[LAK on r²SCAN geometries] rutile GeO2 (P42/mnm) with Ta on 6.25% of the Ge sites (2.2×10²¹ cm⁻³), periodic array of neutral dopants, at the undoped r2SCAN lattice, no spin-orbit coupling (remark: not checked against measurements): mean energy of the minority-spin Ta d level in the conduction band above the valence band edge = 5.50 eV, E_min − E_VBM of the minority-spin Ta d level in the conduction band = 5.01 eV, upper edge of the minority-spin Ta d resonance in the conduction band relative to the VBM = 5.96 eV, occupation of the minority-spin Ta d state in the CB = 0.0 %, Ta weight of the minority-spin Ta d level in the CB = 61 %
[RPBE//rev-vdW-DF2] H-transfer step from adsorbed CHCHCHCHCHCH to the Rh(100) surface, CHCHCHCHCHCH* → CHCHCHCCHCH* + H* (remark: not checked against measurements): reaction energy with each species adsorbed separately = 0.03 eV
[ωB97M-V with measured sublimation enthalpies and rev-vdW-DF2's formation energy of the solid] reaction Ni(CH2CHCH2)Cp(g) + 3 SiH3N(CH3)2(g) → NiSi2(s) + CpH(g) + SiH3CH2CHCH2(g) + 3 HN(CH3)2(g) + H2(g) (remark: this method missed its lab check): reaction enthalpy at 298 K = -1.74 eV
[r²SCAN] triniobium aluminide (Nb3Al) (Pm-3n, cubic), unsupported (100) film with a thickness of 0.98 nm, made, slab of 7 atomic layers ending in aluminum/niobium planes on both sides (remark: magnetic here, unlike the bulk, perhaps spuriously; functionals differ widely on its moments): DOS at EF = 1.08 states/(eV atom)
[LC-ωPBE-D3(BJ)/SMD//B3LYP-D4] aqueous SiH2F-SiH3 + H3O⁺ reaction (acid hydrolysis of the Si–Si bond in a cluster model of silicon), 3 extra explicit H2O, [etchant] = 1 M, associative pathway (remark: this method missed its lab check; the change with temperature is unreliable; probably too high, as the hydronium must stay beside the bond): common logarithm of the transition-state theory (TST) rate per bond per second in 1 molar etchant at 80 °C = -13.0, common logarithm of the transition-state theory (TST) rate per bond per second in 1 molar etchant at 160 °C = -10.1
[r²SCAN] amorphous form of In2O3, H atom (of a hydroxyl; nearest O at 0.973 and 2.02 Å; its O has In at 2.10 Å (which has 6 O), In at 2.27 Å (6 O), In at 2.48 Å (7 O)) at interstitial H (charge +1; as a hydroxyl; nearest metals In at 2.4 Å, In at 2.4 Å, In at 2.5 Å, In at 2.7 Å and In at 3.5 Å) (remark: such values missed their lab check, which had only other elements; a learned potential made the glass; the structure isn't a minimum in HSE06): quadrupolar coupling C_Q(²H) = 0.272 MHz, electric-field-gradient (EFG) asymmetry η = 0.04
[HSE06] CuAu-type GaInAs2, Pd_{Ga}, total magnetic moment 1 μB for q = 0 and 0 μB for q = -1 (remark: such values missed their lab check): relaxation energy in charge state 0, from the equilibrium geometry of charge state -1 = 0.15 eV, dimensionless Huang–Rhys coupling constant S for the defect relaxing in charge state 0 from its charge -1 geometry = 16, effective phonon energy at charge 0, 0/-1 configuration coordinate = 9 meV, relaxation energy in charge state -1, from the equilibrium geometry of charge state 0 = 0.12 eV, dimensionless Huang–Rhys coupling constant S for the defect relaxing in charge state -1 from its charge 0 geometry = 14, effective phonon energy at charge -1, 0/-1 configuration coordinate = 8 meV
[PBEsol on r²SCAN geometries] copper dialuminide (CuAl2) (I4/mcm, tetragonal), Pt diffusion by exchange with a vacancy, initial configuration Pt on Al site plus V(Al), ground-state pair has Pt shifted to the Cu site (remark: not checked against measurements; the host rearranges differently round the pair and the lone vacancy): solute–vacancy binding enthalpy at 0 K (positive when the pair is bound) = 0.28 eV
[DD-r²SCAN] zinc-blende CdTe (F-43m), Ge on Cd's site, in its lowest form at each charge (remark: not checked against measurements): diagonal component of the isotropic elastic dipole tensor, P11 = P22 = P33 (charge state 0, positive for lattice expansion) = 1.8 eV
[r²SCAN] amorphous In-Ga-Zn oxide (In:Ga:Zn = 3:1:2), In atom (bonded to 6 O; 3.77 Å from the defect) at an O vacancy (charge +2; the missing O was bonded to 1 In, 1 Ga and 1 Zn; nearest metals Zn at 1.8 Å, Ga at 2.0 Å, In at 2.6 Å, In at 3.3 Å and In at 3.4 Å) (remark: not checked against measurements; a learned potential made the glass; the structure isn't a minimum in HSE06; without the cell's charged background, about 0.2 eV higher per unit of positive charge; with the core hole its sign may differ): initial-state ΔBE(In 1s) vs. the In mean in the defect-free film = 0.08 eV, ΔEB(In 1s, initial state) with respect to the same site in the defect-free cell = 0.31 eV
[HSE06] rutile germanium dioxide (P42/mnm, tetragonal), Mn_{Ge}, total magnetic moment 3 μB for q = 0 and 4 μB for q = -1 (remark: a lower electronic state was found; such values missed their lab check): FWHM at 0 K of the luminescence from hole capture by a centre of charge -1 = 0.65 eV
[r²SCAN+rVV10] β-Si3N4(0001) functionalized with 6.0 NH2 and 6.0 NH per square nanometer, reaction Si-N-H* + Ti(NMe2)4 → Si-N-Ti(NMe2)3* + HNMe2 (next cycle's ligand exchange; following N-H* + SiCl4 → N-SiCl3* + HCl and then N-SiCl3* + NH3 → N-SiCl2(NH2)* + HCl and then N-SiCl2(NH2)* + NH3 → N-SiCl(NH2)2* + HCl and then N-SiCl(NH2)2* + NH3 → N-Si(NH2)3* + HCl; the grafted Si is bonded to one NH of the surface), periodic cell with a 1.50 nm² cross section (remark: not checked against measurements; includes a rearrangement after desorption): desorption energy of the gas-phase product = -0.15 eV